First-principles data

compound	space group	system	theory	remark	result
alpha-quartz SiO2	P3221	Ge on Si's site, charge -1, spin 1/2, about C1 symmetry, nucleus: Si with 4 O at 1.60 to 1.64 Å, 2.97 Å from the atom with the most spin	HSE06 hybrid DFT	a lower, rearranged state exists	net spin on the atom (in its Voronoi cell) 0.003 electrons; net s spin on the atom (in its PAW sphere) -0.001 electrons; net p spin on the atom (in its PAW sphere) -0.002 electrons
a-InGaZnO$_4$ with 6.9 OH/nm²	-	reaction O-Ga(NMe2)2* + H2O → O-Ga(NMe2)(OH)* + HNMe2 (co-reactant's ligand exchange; following O-H* + Ga(NMe2)3 → O-Ga(NMe2)2* + HNMe2; the grafted Ga is bonded to one O and one OH of the surface), surface cell area 1.16 nm²	rev-vdW-DF2//r²SCAN+rVV10	not checked against measurements; one patch of a glass that a learned potential made	adsorption energy before reaction (negative if bound) -0.58 eV; reaction energy (from the separated reactants to the separated products) -0.36 eV; reaction energy (from the separated reactants to the adsorbed products, before desorption) -0.36 eV; desorption energy of the gaseous product 0.00 eV
pristine Ru(0001)	-	Hf atom (in Cl3Hf; bonded to 3 Cl, and to 3 Ru of the surface) of the adsorbed product of the step HfCl4 → HfCl3* + Cl*, adsorbed at an areal density of 0.99/nm²	RPBE ΔSCF on r²SCAN+rVV10 geometries	its lab check passed, but had no case like this; its calibration, in a metal, may not carry over; the product may have lower forms; less sure for a transition metal in a compound	core-level Hf 4f7/2 binding energy (from the Fermi level, calibrated to one measured line) 15.49 eV
Si(100) (2×1) dimer surface, one NH$_2$ and one H per dimer, NH$_2$ on the same-side atom of successive dimers	-	reaction N-H* + MoO2Cl2 → N-MoO2Cl* + HCl (first ligand exchange), surface cell area 1.18 nm²	transition-state theory on HSE06-D3(BJ)//r²SCAN+rVV10 with a ωB97M-V cluster correction	r2SCAN+rVV10 missed its lab check on barriers; the products lie above the transition state	log10 of the rate of crossing the barrier in s⁻¹ (from the gas at 1 Torr, per free site, 400 °C) 4.4; log10 of the rate constant of crossing the barrier in s⁻¹ (from the adsorbed state, 100 °C) 5.1; log10 of the rate constant of crossing the barrier in s⁻¹ (from the adsorbed state, 200 °C) 6.6; log10 of the rate constant of crossing the barrier in s⁻¹ (from the adsorbed state, 300 °C) 7.6; log10 of the rate constant of crossing the barrier in s⁻¹ (from the adsorbed state, 400 °C) 8.3